Computed values

At the r²SCAN level, Y5NiSe4 in I4/m (+2.4% biaxial strain in the (001) plane) shows a strain normal to the (001) plane of -0.772 %.
According to PBEsol, FePt3 in I4/mmm, #139 (ε_biax = +0.75% in the (001) plane) has a strain normal to the (001) plane of -0.916 %.